Calculated properties

RhSi in #62, Pt diffusion by exchange with a vacancy, on Rh's site, paired with a vacancy of Rh, axes b < a < c | optB86b-vdW on r2SCAN geometries (remark: the same calculation in r2SCAN missed its lab check) | activation energy of diffusion at a fixed vacancy concentration: 2.68 eV